clean Si(001)-2×1, reaction PH3(g) → PH2* + H* (dissociative adsorption; PH2 goes to the Si atom and H to the Ga atom) at the two atoms of one dimer (bare Si and bare Ga), 2.36 nm² cell by r2SCAN+rVV10 (remark: not checked against measurements; the adsorbed state is at another site) -> ΔE_ads before reaction (negative if bound) -1.22 eV